Calculations on a neutral O vacancy (4-fold site) in monoclinic LiYO2 [P21/c] (32-atom cell, from the pure elements) with SCAN (remark: doubtful: it includes the strain energy of another functional's geometry) yield a formation energy of 7.0 eV.

With TPSS, we obtain for a neutral carbon vacancy (VC) (site 2 of 3) in Ge2PbC3 [No. 156] (24-atom host supercell, chemical potentials taken from the elemental phases) (remark: doubtful: it includes the strain energy of another functional's geometry) a formation energy of -3.0 eV.

With GGA-PBE, we obtain for a neutral Pt vacancy in WPt2 [Immm] (27-atom cell, Pt-rich) (remark: doubtful: it includes the strain energy of another functional's geometry) a formation energy of 2.2 eV.

Calculations on a neutral Au vacancy in Ca2AuAgSb4 [P-4m2] (32-atom cell, from the pure elements) with r²SCAN yield a formation energy of 0.9 eV.

With r²SCAN, we obtain for a neutral O vacancy (site 1 of 2) in GeSiO4 [C2221] (24-atom cell, from the pure elements) (remark: doubtful: it includes the strain energy of another functional's geometry) a formation energy of 4.2 eV.

Calculations on a neutral In-on-Al antisite (site 3 of 3) in InGa2Al3As2P4 [P1] (36-atom cell, from the pure elements) with WC (remark: doubtful: it includes the strain energy of another functional's geometry) yield a formation energy of 0.8 eV.

With WC, we obtain for a neutral copper-on-phosphorus antisite defect (CuP) in CaCuP [No. 194] (24-atom host supercell, chemical potentials taken from the elemental phases) (remark: doubtful: it includes the strain energy of another functional's geometry) a formation energy of 3.1 eV.

With GGA-PBE, we obtain for a neutral potassium self-interstitial (K_{i}) in ordered KBr0.75Cl0.25 [No. 229] (32-atom host supercell, chemical potentials taken from the elemental phases) (remark: doubtful: it includes the strain energy of another functional's geometry) a formation energy of 3.4 eV.

With RPBE, we obtain for a neutral germanium-on-platinum antisite defect (GePt) (next to 4 Ge and 2 Si) in ordered PtGe0.5Si0.5 [No. 99] (32-atom host supercell, chemical potentials taken from the elemental phases) (remark: doubtful: it includes the strain energy of another functional's geometry) a formation energy of 3.9 eV.

Calculations on a neutral bromine vacancy (VBr) in ordered NaCl0.75Br0.25 [No. 71] (in-plane strain: -0.75% biaxial, plane: (100), cell size: 32 atoms, μi = μi(pure element)) with MACE-MPA-0 (machine-learned potential) yield a formation energy of 3.4 eV.

With r²SCAN, we obtain for a neutral oxygen self-interstitial (O_{i}) in B4 magnesia (Mg-rich case, periodic cell with 36 atoms) (remark: doubtful: it includes the strain energy of another functional's geometry) a formation energy of 7.0 eV.

With PET-MAD-S 1.6 (machine-learned potential), we obtain for a neutral nitrogen vacancy (VN) (site 5 of 5) in Hf2Zr4CN5 [No. 156] (36-atom host supercell, chemical potentials taken from the elemental phases) a formation energy of 2.9 eV.

With GGA-PBE, we obtain for a neutral O vacancy (site 3 of 3) in Ru3IrO8 [C2/m] (24-atom cell, from the pure elements) (remark: doubtful: it includes the strain energy of another functional's geometry) a formation energy of 3.5 eV.

Calculations on a neutral carbon self-interstitial (C_{i}) in HfSi4C5 [No. 82] (40-atom host supercell, chemical potentials taken from the elemental phases) with vdW-DF-cx (remark: doubtful: it includes the strain energy of another functional's geometry) yield a formation energy of 4.4 eV.

Calculations on neutral interstitial oxygen (O_{i}) in B8 magnesium telluride (Mg-rich case, periodic cell with 48 atoms) with MACE-MPA-0 (machine-learned potential) yield a formation energy of -1.6 eV.

With PET-MAD-S 1.6 (machine-learned potential), we obtain for a neutral copper-on-germanium antisite defect (CuGe) in Cu2GeSe3 (copper germanium selenide) [No. 9] (36-atom host supercell, chemical potentials taken from the elemental phases) a formation energy of 0.2 eV.

With r²SCAN+D4, we obtain for a neutral antimony vacancy (VSb) in InGaSbBi [No. 160] (28-atom host supercell, chemical potentials taken from the elemental phases) (remark: doubtful: it includes the strain energy of another functional's geometry) a formation energy of 1.6 eV.

With PBEsol+D3(BJ), we obtain for a neutral sodium vacancy (VNa) in Na3OCl [No. 221] (35-atom host supercell, chemical potentials taken from the elemental phases) (remark: doubtful: it includes the strain energy of another functional's geometry) a formation energy of 3.0 eV.

With r²SCAN, we obtain for a neutral scandium vacancy (VSc) (site 1 of 2) in YSc2InN4 [No. 119] (in-plane strain: -0.75% biaxial, plane: (001), cell size: 40 atoms, μi = μi(pure element)) a formation energy of 9.3 eV.

With r²SCAN+D4, we obtain for a neutral sodium vacancy (VNa) in hexagonal sodium bismuthide [No. 194] (Bi-rich case, periodic cell with 24 atoms) (remark: doubtful: it includes the strain energy of another functional's geometry) a formation energy of 0.4 eV.

With PW91, we obtain for a neutral germanium vacancy (VGe) in ordered Sn0.125Ge0.125Si0.75 [No. 111] (32-atom host supercell, chemical potentials taken from the elemental phases) (remark: doubtful: it includes the strain energy of another functional's geometry) a formation energy of 2.2 eV.

Calculations on a neutral silicon vacancy (VSi) in ZrSiC2 [No. 160] (64-atom host supercell, chemical potentials taken from the elemental phases) with r²SCAN+D3(BJ) yield a formation energy of 7.1 eV.

Calculations on a neutral Co vacancy (next to 2 Co, 2 Pt and 6 Si) in Co2PtPdSi4 [Pm] (32-atom cell, from the pure elements) with GGA-PBE (remark: doubtful: it includes the strain energy of another functional's geometry) yield a formation energy of 1.8 eV.

With GGA-PBE, we obtain for a neutral arsenic vacancy (VAs) (site 1 of 5) in Ga3Al3As5Sb [No. 156] (36-atom host supercell, chemical potentials taken from the elemental phases) a formation energy of 2.8 eV.

With PET-OMat-S (machine-learned potential), we obtain for a neutral As-on-In antisite in InGaAs2 [P3m1] (36-atom cell, from the pure elements) a formation energy of 1.3 eV.

Calculations on a neutral germanium self-interstitial (Ge_{i}) in ordered Ge0.0625Si0.9375 [No. 8] (Si-rich case, periodic cell with 48 atoms) with MACE-MPA-0 (machine-learned potential) yield a formation energy of 0.2 eV.

Calculations on a neutral selenium vacancy (VSe) (site 2 of 3) in ordered ZnS0.5Se0.5 [No. 156] (36-atom host supercell, chemical potentials taken from the elemental phases) with PET-OMat-S (machine-learned potential) yield a formation energy of 3.3 eV.

With PBE+D3, we obtain for a neutral In-on-Se antisite in a sheet of In2SeS (36-atom cell, from the pure elements) (remark: doubtful: it includes the strain energy of another functional's geometry) a formation energy of 2.5 eV.

With LDA, we obtain for a neutral cadmium self-interstitial (Cd_{i}) in zincblende cadmium selenide [No. 216] (Se-rich case, periodic cell with 32 atoms) a formation energy of 3.1 eV.

Calculations on a neutral nitrogen vacancy (VN) (next to 2 Ge and 1 Sn) in ordered Sn1.5Ge1.5N4 [No. 174] (28-atom host supercell, chemical potentials taken from the elemental phases) with r²SCAN yield a formation energy of 1.9 eV.

Calculations on a neutral H interstitial in ZrN [I4/mmm] (under -3% of biaxial strain in the (001) plane, 32-atom cell, Zr-rich) with GGA-PBE yield a formation energy of 1.7 eV.

With PBE+D3, we obtain for neutral interstitial lithium (Li_{i}) in Al2B4PN5 [No. 21] (24-atom host supercell, chemical potentials taken from the elemental phases) (remark: doubtful: it includes the strain energy of another functional's geometry) a formation energy of 3.0 eV.